Q: What does PET-OMAD-S (machine-learned potential) give for a (010)-oriented surface of Zn₃Hg₂Se₃Te₂ (space group Cm) (6.3 Å film)?
A: The surface energy is 0.3 J/m².

Task: estimate the r2SCAN+SOC result for Mo substituting for Ta in TaNb₂TiC₄ (space group P4/mmm) (1 in 4).
Answer: density of states within about 0.4 eV of the Fermi level 0.339 states/eV per atom

Task: estimate the SevenNet-0 (machine-learned potential) result for ZrHfSiGeO₈ (space group I-4m2).
Answer: elastic Debye temperature 555.6 K

Task: estimate the PBEsol result for Bi₂In₆SbSe₃ (space group C2/m).
Answer: density of states within about 0.4 eV of the Fermi level 0.351 states/eV per atom, shear modulus (Hill average) 25.15 GPa, Young's modulus (Hill average) 65.57 GPa, highest zone-centre vibration of the computed cell 159.4 cm⁻¹, Poisson's ratio (Hill average) 0.303 and longitudinal speed of sound in a polycrystal 3.430 km/s

Q: What does MACE-MPA-0 (machine-learned potential) give for Ti substituting for Nb (site 1 of 3) in Nb5Mo (space group P4/mmm) (1 in 20)?
A: The substitution energy is 0.1 eV.

Task: estimate the HSE06+D3(BJ) result for a sheet of Ge3AsP2 (space group C2/m) (2 layers).
Answer: electron affinity 3.7 eV

Task: estimate the HSE06 result for a (100)-oriented surface of YGeS (space group P4/nmm) (11.2 Å film) (remark: doubtful: it includes the strain energy of another functional's geometry).
Answer: surface energy 1.1 J/m²

Task: estimate the LDA result for a (10-10)-oriented surface of Ga₃Pd₂Ca₃Ge (space group P-62m) (12.6 Å film).
Answer: density of states within about 0.2 eV of the Fermi level 0.396 states/eV per atom

Q: What does LDA give for Ba substituting for Cs in Cu₂Rb₃CsP₂ (space group Pm) (1 in 4) (remark: doubtful: it includes the strain energy of another functional's geometry)?
A: The substitution energy is -0.1 eV.

Q: What does BEEF-vdW give for a (110)-oriented surface of Ni₂Fe₃Mn (space group P4mm) (8.0 Å film) (remark: doubtful: it includes the strain energy of another functional's geometry)?
A: The surface energy is 2.0 J/m².

Q: What does GW (G0W0@r2SCAN) give for a (010)-oriented surface of NiSiSe (space group Pca2₁) (11.4 Å film)?
A: The theoretical band gap is 0.9 eV.

Q: What does HSE06 give for a neutral Cl monovacancy in Sb₃O₄Cl (space group P2/c) (32-atom cell) (remark: doubtful: the result may have an error that comes from the set-up or the analysis)?
A: The largest spin moment on one atom is 0.051 μB.

Task: estimate the HSEsol+SOC result for a (100)-oriented surface of Ga₂BAs₂Sb (space group Imm2) (5.8 Å film) (remark: doubtful: it includes the strain energy of another functional's geometry).
Answer: surface energy 0.9 J/m²

Q: What does r²SCAN give for a neutral Br vacancy (site 2 of 3) in K2Li3Br5 (space group C2/m) (30-atom cell)?
A: The net spin moment of the cell is 1 μB and the largest spin moment on one atom is 0.011 μB.

Task: estimate the r²SCAN result for the (001) surface of Hf2Ta3 (space group C2/m) (5.8 Å film).
Answer: mean distance to the nearest neighbour 2.733 Å, distance between the film's outermost nuclei 4.961 Å and shortest distance between two atoms 2.593 Å

Task: estimate the r²SCAN result for neutral interstitial K in KAs₄O₆Br (space group P6/mmm) (36-atom cell).
Answer: largest shift of a host atom 1.339 Å

Q: What does LDA give for Si substituting for P (site 4 of 5) in Al₄In₄P₅Sb₃ (space group Pm) (1 in 10) (remark: doubtful: it includes the strain energy of another functional's geometry)?
A: The substitution energy is 1.3 eV.

Task: estimate the PBEsol result for a (110)-oriented surface of Al₅Sc₄Mg (space group P4/mmm) (6.7 Å film).
Answer: work function 3.9 eV

As measured, InP (phase not stated) has an ionisation energy of 5.69 eV (photothreshold).
Task: estimate the PBEsol result for the (001) surface of InP (space group P42/mnm) (10.4 Å film).
Answer: ionization energy 5.1 eV

Task: estimate the LDA result for a (11-20)-oriented surface of NiB₄ (space group R-3m) (10.1 Å film) (remark: doubtful: it includes the strain energy of another functional's geometry).
Answer: surface energy 2.6 J/m²

Task: estimate the WC result for a neutral Li vacancy (next to 3 Li and 3 N) in Li6NCl3 (space group P-3m1) (40-atom cell).
Answer: net spin moment of the cell 1 μB and largest spin moment on one atom 0.372 μB

Q: What does r2SCAN+SOC give for Lu substituting for Ta in TaB2 (space group P-3m1) (1 in 18)?
A: The density of states within about 0.4 eV of the Fermi level is 0.296 states/eV per atom.

Task: estimate the PBEsol result for SrMgAu2Ge2 (space group P-3m1).
Answer: elastic constant C33 86.26 GPa, elastic constant C44 27.17 GPa, Poisson's ratio (Hill average) 0.288, longitudinal speed of sound in a polycrystal 3.704 km/s, transverse speed of sound in a polycrystal 2.021 km/s and elastic Debye temperature 244.5 K

Q: What does PBEsol give for a neutral Cd monovacancy in a sheet of CdI₂ (36-atom cell) (remark: doubtful: the moment doesn't fit the electron count, so bands are partly filled on this k-mesh)?
A: The net spin moment of the cell is 1.75 μB and the largest spin moment on one atom is 0.128 μB.

Q: What does PBEsol give for Sn₂CaK₂S₄ (space group C2/m)?
A: The volume is 30 Å³ per atom.

Task: estimate the r²SCAN result for ordered Cd₀.₅Zn₀.₅S (space group Pna2₁).
Answer: volume 22 Å³ per atom

Task: estimate the r²SCAN result for Sn substituting for Ge (3-fold site) in PtLaGe₂ (space group P2₁/m) (1 in 16).
Answer: density of states within about 0.4 eV of the Fermi level 0.372 states/eV per atom

Q: What does SevenNet-l3i5 (machine-learned potential) give for ZnAgPS₄ (space group I-4)?
A: The elastic constant C44 is 16.83 GPa, the highest zone-centre vibration of the computed cell is 489.4 cm⁻¹, the Poisson's ratio (Hill average) is 0.345, the longitudinal speed of sound in a polycrystal is 3.929 km/s, the transverse speed of sound in a polycrystal is 1.911 km/s and the elastic Debye temperature is 225.1 K.

Task: estimate the SevenNet-l3i5 (machine-learned potential) result for Ti₆NO (space group P-31c).
Answer: formation energy -1.2 eV per atom

Task: estimate the mBEEF result for IrScLu₅O₁₂ (space group P1) (remark: doubtful: it includes the strain energy of another functional's geometry).
Answer: formation energy -3.2 eV per atom

Task: estimate the vdW-DF3-opt1 result for neutral antisite Mg on the Zn sublattice (15-fold site) in Zn₆Cu₆Mg (space group P6/mmm) (39-atom cell).
Answer: density of states within about 0.4 eV of the Fermi level 0.281 states/eV per atom

Task: estimate the PBEsol result for a neutral O interstitial defect in Ga₂Cu₅Mg (space group P4/mmm) (32-atom cell).
Answer: density of states within about 0.4 eV of the Fermi level 0.260 states/eV per atom